Calculated properties

Fe2Si5 (P4/mmm) by PBE+D2 => density of states N(E) averaged over approximately E_F ± 0.4 eV 0.387 states/eV per atom
V2HfCN2 (P3m1) by PBE => density of states N(E) averaged over approximately E_F ± 0.4 eV 0.621 states/eV per atom, spin polarization P close to the Fermi level 13.30 %, maximum spin magnetic moment on a single atom 0.840 μ_B
Ti2AlO4 (Fd-3m) by GFN1-xTB (tight binding) => density of states N(E) averaged over approximately E_F ± 0.4 eV 1.224 states/eV per atom
RhBi2 (P21/c), -1.5% biaxial strain in the (001) plane by r2SCAN => density of states N(E) averaged over approximately E_F ± 0.4 eV 0.310 states/eV per atom, strain energy per atom 6.777 meV/atom, average in-plane normal stress (+ tensile, − compressive) -2.918 GPa
CuNiSe2 (P3m1), +1% biaxial strain in the (0001) plane by r2SCAN => density of states N(E) averaged over approximately E_F ± 0.4 eV 0.545 states/eV per atom, strain energy per atom 1.663 meV/atom, average in-plane normal stress (+ tensile, − compressive) 1.649 GPa
FePt2Cu (Pmmm) by PBE => density of states N(E) averaged over approximately E_F ± 0.4 eV 0.677 states/eV per atom, maximum spin magnetic moment on a single atom 3.169 μ_B
W3VS7Se (P3m1) by PBEsol => density of states N(E) averaged over approximately E_F ± 0.4 eV 0.207 states/eV per atom, spin polarization P close to the Fermi level -10.70 %, maximum spin magnetic moment on a single atom 0.330 μ_B
NbCoAl2 (P4/mmm), no spin by PBE => density of states N(E) averaged over approximately E_F ± 0.4 eV 0.804 states/eV per atom
NiAs-type chromium monoantimonide, no spin by WC => density of states N(E) averaged over approximately E_F ± 0.4 eV 1.225 states/eV per atom
TaNb2Co3 (P4/mmm), no spin by LDA => density of states N(E) averaged over approximately E_F ± 0.4 eV 1.083 states/eV per atom
Zr4RuPt3Si4 (Pm), +3% uniaxial strain along [010], other dimensions held by revPBE => density of states N(E) averaged over approximately E_F ± 0.4 eV 0.540 states/eV per atom
HfZr2Ti3N6 (Cm), +3% biaxial strain in the (001) plane by SCAN => density of states N(E) averaged over approximately E_F ± 0.4 eV 0.399 states/eV per atom
Ca2Cu6P5 (I4/mmm) by PBE+D3(BJ) => density of states N(E) averaged over approximately E_F ± 0.4 eV 0.206 states/eV per atom
B2 MnAu (Pm-3m) by AM05 => density of states N(E) averaged over approximately E_F ± 0.4 eV 0.586 states/eV per atom, maximum spin magnetic moment on a single atom 3.898 μ_B [measured: MnAu (CsCl type, tetragonally distorted at room temperature, P4/mmm): ordered moment = 4.6 μB (for Mn, extrapolated to 0 K)]
Hf2CN (P4/mmm) by PBEsol => density of states N(E) averaged over approximately E_F ± 0.4 eV 0.214 states/eV per atom, energy relative to the R-3m ordering -3.063 meV/atom
Sb4NBr (P3m1), on the lattice of Sb4NI by rev-vdW-DF2 => density of states N(E) averaged over approximately E_F ± 0.4 eV 0.401 states/eV per atom